Computed values

Within HSE06@PBE, Ga2In6Se5Te3 (space group Pm, no. 6) (-2% biaxial strain in the (001) plane) is found to have a computed smallest direct gap of 0.964 eV. Within DFT-PBE, tetragonal BaO3Ti (at 8 GPa) is found to have a computed smallest direct gap of 2.053 eV. Measurements on BaO3Ti (tetragonal, P4mm) at ambient pressure find a smallest direct gap of 3.05 eV (single crystal, 298 K, from k^2 extrapolation, optical absorption edge). Within GW (G0W0@PBE), Si7Sn (space group P-43m, no. 215) (+0.5% biaxial strain in the (001) plane) is found to have a computed smallest direct gap of 0.601 eV. Within revPBE, CGe2O2 (space group I-4m2, no. 119) is found to have a computed smallest direct gap of 1.431 eV. Within DFT-PBEsol, AlBInN3 (space group P3m1, no. 156) is found to have a computed smallest direct gap of 0.841 eV. Within DFT-PBE, O4ScTa (space group P-4m2, no. 115) (on the lattice of LuTaO4) is found to have a computed smallest direct gap of 2.766 eV. Within DFT-PBEsol, As6Ga5In (space group Pmm2, no. 25) is found to have a computed smallest direct gap of 0.151 eV. Within PBE0, WZ AsGa is found to have a computed smallest direct gap of 1.337 eV. Experiment gives AsGa (F-43m) a band gap of 1.42 eV (298 K, direct). rutile O2Ti (space group P42/mnm, no. 136) (+1.5% biaxial strain in the (110) plane) was studied in DFT-HSE06, where its computed smallest direct gap equals 3.392 eV. Experiment gives unstrained O2Ti (rutile, P42/mnm) a smallest direct gap of 3.2 eV. Within DFT-PBEsol, a free-standing 2D crystal of Sb2Se2Te (+1.6% biaxial strain in its plane) is found to have a computed smallest direct gap of 0.914 eV. CaMgAsI (space group Pmm2) (+1% biaxial strain in the (001) plane) was studied in DFT-PBEsol, where its computed smallest direct gap equals 1.309 eV. Ba3Ga3Si2TaO14 (space group P321) was studied in DFT-PBE, where its computed smallest direct gap equals 4.077 eV. HfMg4O8Ti (space group P2221, no. 17) (+2.4% biaxial strain in the (001) plane, other dimensions held) was studied in TPSS, where its computed smallest direct gap equals 3.673 eV. Within HSE03, PbSnHfTiO6 (space group F-43m) (at 3 GPa) (remark: doubtful: the step to a band edge, which was taken from another method's bands, may not hold here) is found to have a computed smallest direct gap of 3.220 eV. Within DFT-r2SCAN, AlIn3O6 (space group R3, no. 146) is found to have a computed smallest direct gap of 2.260 eV. HfO4Si (space group Cmmm, no. 65) was studied in GW (G0W0@PBE), where its computed smallest direct gap equals 3.738 eV.